DFT results

At the HSE06 on r²SCAN geometries level, a Zn atom (bonded to 4 O; 3.62 Å from the defect) at an O vacancy holding one H (charge -1; as H on metal; the missing O was bonded to 2 Ga and 1 Zn; nearest metals Ga at 1.4 Å, Ga at 1.6 Å, Zn at 1.7 Å, Zn at 3.2 Å and Zn at 3.3 Å) in amorphous Ga-Zn oxide (Ga:Zn = 1:5) (remark: such values missed their lab check; a learned potential made the glass; it may ionize in a larger cell; metals trap two of the electrons, and in HSE06 such forms are almost never as stable as charge +1) shows a C_Q (e²qQ/h) of ⁶⁷Zn of 22.3 MHz.
According to HSE06 on r²SCAN geometries, a Zn atom (bonded to 4 O at 1.90 to 2.02 Å) in amorphous In-Zn oxide (In:Zn = 1:2) (defect-free, quenched sample 6) (remark: such values missed their lab check; a learned potential made the glass) has a C_Q (e²qQ/h) of ⁶⁷Zn of 21.9 MHz.